First-principles data

## ZrGeTe [P4/nmm, #129]
HSE06 with spin–orbit coupling results
thermoelectric power of the undoped crystal parallel to the a axis at 300 K: 2 μV/K
thermoelectric power of the undoped crystal parallel to the a axis at 600 K: 1 μV/K
thermoelectric power of the undoped crystal parallel to the a axis at 900 K: 3 μV/K

## barium tungsten oxide-II, K at the Ba position, site 4e at 0.5 0.56 0.85
r2SCAN with HSE06 band edges results
(+/0) donor level above the valence band: 1.04 eV

## α-Mg2V2O7 [P21/c], holes
r2SCAN with spin–orbit coupling results
remark: The holes are so heavy that they may hop rather than move in bands, which the calculation assumes
maximum PF/τ at 300 K: 7.9 ×10¹⁰ W/(m K² s)
maximum PF/τ at 600 K: 9.8 ×10¹⁰ W/(m K² s)
maximum PF/τ at 900 K: 10 ×10¹⁰ W/(m K² s)

## La8Ru2In [C2/m]
r2SCAN meta-GGA results
EFG tensor eigenvalue V_zz for Ru: 6.83 ×10²¹ V/m²
EFG asymmetry (Ru): 0.77
Ru quadrupolar coupling constant C_Q (absolute value): 75.9 MHz
Ru NQR frequency ν_NQR (highest line): 20.9 MHz
EFG tensor eigenvalue V_zz for In: 3.51 ×10²¹ V/m²
EFG asymmetry (In): 0.64

## TiGeO4 [Cmmm], interstitial Ge
DD-RSH-CAM results
(4+/3+) transition level below the conduction band: 0.58 eV

## Ir₃RhY₂ [R3̄m, #166]
r2SCAN meta-GGA results
EFG tensor eigenvalue V_zz for Ir: -20.6 ×10²¹ V/m²
EFG asymmetry (Ir): 0.16

## chalcopyrite ZnGeAs2 [I-42d], As on Zn's site
HSE06 hybrid DFT results
remark: further charges may be stable
(2+/+) double donor level above the valence band: 0.19 eV
(2+/+) double donor level below the conduction band: 0.85 eV
(+/−) transition level above the valence band: 0.97 eV
(+/−) transition level below the conduction band: 0.07 eV

## Mg2SiO4 [Fd-3m], F on O's site, in the growth that favours it most
r2SCAN with HSE06 band edges results
formation energy in the +1 charge state with the Fermi level at the valence band maximum: -2.67 eV
formation energy in the -1 charge state with the Fermi level at the valence band maximum: 8.65 eV

## Ga₃IrNi₂Ti₃ [P6̄2m, #189]
r2SCAN meta-GGA results
EFG tensor eigenvalue V_zz for Ir: 29.8 ×10²¹ V/m²
EFG asymmetry (Ir): 0.00
Ir quadrupolar coupling constant C_Q (absolute value): 587 MHz
Ir NQR frequency ν_NQR (highest line): 294 MHz

## SrMg2AuSn [I4mm]
r2SCAN meta-GGA results
EFG tensor eigenvalue V_zz for Au: -13.6 ×10²¹ V/m²
EFG asymmetry (Au): 0.00
Au quadrupolar coupling constant C_Q (absolute value): 180 MHz
Au NQR frequency ν_NQR (highest line): 90.1 MHz

## GaZn₂Ir₄Ge [P4/mmm, #123], recoil-free γ-ray resonance absorption by iridium-193
r2SCAN meta-GGA results
iridium quadrupole splitting Δ: -0.45 mm/s
EFG tensor eigenvalue V_zz for Ir: -2.63 ×10²¹ V/m²
EFG asymmetry (Ir): 0.79

## AlAuZr₂ [P4/mmm, #123], recoil-free γ-ray resonance absorption by gold-197
r2SCAN meta-GGA results
gold quadrupole splitting Δ: -1.46 mm/s
EFG tensor eigenvalue V_zz for Au: -13.7 ×10²¹ V/m²
EFG asymmetry (Au): 0.00